DFT results

* Bi2 Mg1 Ni1 (Cmcm, No. 63): r2SCAN cell volume per atom 23.4 Å^3/atom
* Li15Gd2Cu3 (P4/mmm): PBE mass per unit volume 2.57 g/cm³, E_hull (compound itself excluded from the hull) 24 meV atom⁻¹, cohesive energy Ec 2.14 eV per atom, D(EF) 0.48 per eV per atom
* Fe1 Mo1 O12 S3 (R-3, No. 148): r2SCAN formation energy per atom -1.52 eV per atom
* F4 Fe1 (Cmmm, No. 65): r2SCAN formation energy per atom -2.13 eV per atom
* K3 O4 Pt2 (Cmcm, No. 63): r2SCAN mass per unit volume 5.86 g/cm³, E_hull (compound itself excluded from the hull) -69 meV atom⁻¹, cohesive energy Ec 4.02 eV per atom
* SrNi6 (P-31m): PBEsol formation energy per atom 0.13 eV per atom
* Ag2 Au5 In3 Pt2 (P4/mmm, No. 123): r2SCAN shear modulus μ 31 GPa, E-modulus 85 GPa
* F2 O1 Tc1 (I4/mcm, No. 140): r2SCAN+rVV10 magnetic moment per atom 0.00 μB/atom
* Cr1 Fe1 O6 Sr2 (C2/m, No. 12): r2SCAN+U calculated E_gap 0.00 eV
* Cr1 La1 O6 Sb1 (P2/c, No. 13): PBEsol+DMFT at 600 K, paramagnetic largest DMFT instantaneous local moment m_inst along the spin quantisation axis 2.34 Bohr magnetons, DMFT long-time local moment along one axis in the paramagnetic state, maximum over sites 2.0 Bohr magnetons
* Al2 Rb2 S1 Se3 (P-1, No. 2): r2SCAN+rVV10 magnetic moment per atom 0.00 μB/atom
* Cu1 Li1 Pt2 (P6_3/mmc, No. 194): r2SCAN cell volume per atom 13.7 Å^3/atom
* Hg1 Sn1 Sr1 (P3m1, No. 156): r2SCAN mass per unit volume 7.30 g/cm³, cohesive energy Ec 2.46 eV per atom, D(EF) 0.32 per eV per atom
* La1 O1 P1 (P2_1/m, No. 11): r2SCAN cell volume per atom 20.9 Å^3/atom
* Cs1 F3 (Pnnm, No. 58): B3LYP magnetic moment per atom 0.00 μB/atom
* Ag1 Ge1 Mg1 (P4/nmm, No. 129): PBE formation energy per atom -0.11 eV per atom